Simulation summary

* gaseous BMe(NMe2)2, name: bis(dimethylamino)(methyl)borane: B2GP-PLYP-D3(BJ)//ωB97X-D3(BJ) vertical ionization energy 7.64 eV
* gaseous Te(iPr), name: isopropyltellurium: ωB97M-V//ωB97X-D3(BJ) (remark: not checked against measurements; a structure keeps a stray imaginary mode) vertical ionization energy 8.13 eV, adiabatic ionization energy 8.11 eV, vertical electron affinity 1.68 eV, adiabatic electron affinity 1.72 eV
* gaseous MoF5(NCO), name: pentafluoro(isocyanato)molybdenum: r2SCAN-D4//ωB97X-D3(BJ) (remark: not checked against measurements) vertical ionization energy 12.07 eV, adiabatic ionization energy 11.15 eV, vertical electron affinity 3.17 eV
* gaseous Rh(NH2)2, name: diamidorhodium: CCSD(T)//ωB97X-D3(BJ) (remark: not checked against measurements) vertical ionization energy 7.88 eV, vertical electron affinity 1.27 eV
* gaseous TiCl2(OtBu), name: (tert-butoxo)dichlorotitanium: r2SCAN-D4//ωB97X-D3(BJ) (remark: not checked against measurements) vertical ionization energy 7.83 eV, adiabatic ionization energy 7.56 eV, vertical electron affinity 0.75 eV, adiabatic electron affinity 1.12 eV, anion vertical detachment energy 1.58 eV
* gaseous Si(NH2)(NMe2)2, name: amidobis(dimethylamido)silicon: B2GP-PLYP-D3(BJ)//ωB97X-D3(BJ) (remark: not checked against measurements) vertical ionization energy 6.13 eV, adiabatic ionization energy 4.92 eV, vertical electron affinity 0.03 eV, adiabatic electron affinity 0.88 eV, anion vertical detachment energy 1.62 eV
* gaseous Mo(NH2), name: amidomolybdenum: CCSD(T)//ωB97X-D3(BJ) (remark: not checked against measurements; a structure keeps a stray imaginary mode) vertical ionization energy 6.78 eV, adiabatic ionization energy 6.71 eV, vertical electron affinity 0.64 eV, adiabatic electron affinity 0.69 eV
* gaseous CHFBr2, name: dibromofluoromethane: ωB97M-V//ωB97X-D3(BJ) vertical ionization energy 10.70 eV
* gaseous InH2(PH3), name: dihydrido(phosphine)indium: ωB97M-V//ωB97X-D3(BJ) (remark: not checked against measurements) vertical ionization energy 6.65 eV, adiabatic ionization energy 5.81 eV, vertical electron affinity 0.64 eV, adiabatic electron affinity 1.22 eV, anion vertical detachment energy 1.71 eV
* gaseous ZnMeBr, name: bromo(methyl)zinc: PBE0-D3(BJ)//ωB97X-D3(BJ) vertical ionization energy 10.28 eV
* gaseous ReO3F, name: fluorotrioxorhenium: PBE0-D3(BJ)//ωB97X-D3(BJ) (remark: not checked against measurements) vertical ionization energy 12.46 eV, adiabatic ionization energy 12.15 eV, vertical electron affinity 1.16 eV, adiabatic electron affinity 1.80 eV, anion vertical detachment energy 2.86 eV
* gaseous SiBr4, name: silicon tetrabromide: r2SCAN-D4//ωB97X-D3(BJ) (remark: this method's mean absolute error is over its lab check's limit) vertical ionization energy 10.04 eV
* gaseous SiMe2Et, name: ethyldimethylsilicon: CCSD(T)//ωB97X-D3(BJ) (remark: not checked against measurements) vertical ionization energy 7.22 eV, adiabatic ionization energy 6.18 eV, vertical electron affinity 0.40 eV, anion vertical detachment energy 1.48 eV
* gaseous InH2I, name: dihydridoiodoindium: PBE0-D3(BJ)//ωB97X-D3(BJ) (remark: not checked against measurements) vertical ionization energy 9.29 eV, adiabatic ionization energy 8.94 eV, adiabatic electron affinity 1.22 eV
* gaseous RuI2(CO)3, name: tricarbonyldiiodoruthenium: B2GP-PLYP-D3(BJ)//ωB97X-D3(BJ) (remark: not checked against measurements; includes a large, rough spin-orbit shift) vertical ionization energy 8.23 eV
* gaseous In(allyl)3, name: tris(allyl)indium: ωB97M-V//ωB97X-D3(BJ) (remark: not checked against measurements) vertical ionization energy 7.84 eV, adiabatic ionization energy 7.02 eV, vertical electron affinity 0.10 eV, adiabatic electron affinity 0.99 eV, anion vertical detachment energy 1.58 eV
* gaseous VO(OiPr)2, name: diisopropoxooxovanadium: ωB97M-V//ωB97X-D3(BJ) (remark: not checked against measurements) vertical ionization energy 8.34 eV, adiabatic ionization energy 7.97 eV, vertical electron affinity 0.87 eV, adiabatic electron affinity 1.35 eV, anion vertical detachment energy 1.90 eV
* gaseous GaBr3(SMe2), name: tribromo(dimethyl sulfide)gallium: PBE0-D3(BJ)//ωB97X-D3(BJ) (remark: not checked against measurements) vertical ionization energy 9.54 eV, adiabatic ionization energy 9.13 eV, adiabatic electron affinity (the anion is in loosely held pieces) 1.19 eV, anion vertical detachment energy (the anion is in loosely held pieces) 3.38 eV
* gaseous NbBr, name: niobium monobromide: B2GP-PLYP-D3(BJ)//ωB97X-D3(BJ) (remark: not checked against measurements) vertical ionization energy 7.14 eV, adiabatic ionization energy 7.03 eV, vertical electron affinity 0.94 eV
* gaseous GeH3(NHtBu), name: (tert-butylamino)germane: r2SCAN-D4//ωB97X-D3(BJ) (remark: not checked against measurements) vertical ionization energy 8.28 eV, adiabatic ionization energy 7.75 eV
* gaseous CFBr3, name: tribromofluoromethane: CCSD(T)//ωB97X-D3(BJ) vertical ionization energy 10.60 eV
* gaseous S(OH)(OiPr), name: hydroxo(isopropoxo)sulfur: r2SCAN-D4//ωB97X-D3(BJ) (remark: not checked against measurements) vertical ionization energy 8.47 eV, adiabatic ionization energy 7.87 eV, adiabatic electron affinity (the anion is rearranged) 1.32 eV, anion vertical detachment energy (the anion is rearranged) 1.98 eV
* gaseous PMe2(NHMe), name: dimethyl(methylamino)phosphine: CCSD(T)//ωB97X-D3(BJ) (remark: not checked against measurements) vertical ionization energy 8.60 eV, adiabatic ionization energy 7.38 eV
* gaseous SiH3(SH), name: (sulfanyl)silane: PBE0-D3(BJ)//ωB97X-D3(BJ) (remark: not checked against measurements) vertical ionization energy 9.83 eV, adiabatic ionization energy 9.58 eV
* gaseous CHFBr, name: bromofluoromethyl radical: CCSD(T)//ωB97X-D3(BJ) (remark: not checked against measurements) vertical ionization energy 8.99 eV, vertical electron affinity 0.22 eV, adiabatic electron affinity 1.39 eV, anion vertical detachment energy 2.56 eV
* gaseous InMe(NCO), name: (isocyanato)(methyl)indium: B2GP-PLYP-D3(BJ)//ωB97X-D3(BJ) (remark: not checked against measurements) vertical ionization energy 7.93 eV, adiabatic ionization energy 6.95 eV, vertical electron affinity 1.78 eV, adiabatic electron affinity 2.24 eV, anion vertical detachment energy 2.51 eV
* gaseous IrMeCl, name: chloro(methyl)iridium: r2SCAN-D4//ωB97X-D3(BJ) (remark: not checked against measurements; a ground state's spin is unsure; not a one-electron transition, so may not be a spectrum's first strong band) vertical ionization energy 8.59 eV
* gaseous CuCl(PH3), name: chloro(phosphine)copper: B2GP-PLYP-D3(BJ)//ωB97X-D3(BJ) (remark: not checked against measurements) vertical ionization energy 9.36 eV, adiabatic electron affinity 0.03 eV, anion vertical detachment energy 0.61 eV
* gaseous AlMe2(NSi2H6), name: (disilylamido)dimethylaluminium: PBE0-D3(BJ)//ωB97X-D3(BJ) vertical ionization energy 9.28 eV
* gaseous TaBr2, name: tantalum dibromide: PBE0-D3(BJ)//ωB97X-D3(BJ) (remark: not checked against measurements; a ground state's spin is unsure) vertical ionization energy 7.91 eV, adiabatic ionization energy 7.58 eV, vertical electron affinity 1.37 eV, adiabatic electron affinity 1.52 eV, anion vertical detachment energy 1.58 eV
* gaseous EtOH, name: ethanol: PBE0-D3(BJ)//ωB97X-D3(BJ) vertical ionization energy 10.46 eV, adiabatic ionization energy 10.06 eV
* gaseous TaHF, name: fluorohydridotantalum: PBE0-D3(BJ)//ωB97X-D3(BJ) (remark: not checked against measurements; a ground state's spin is unsure) vertical ionization energy 7.95 eV, adiabatic ionization energy 7.60 eV, vertical electron affinity 0.92 eV, adiabatic electron affinity 0.95 eV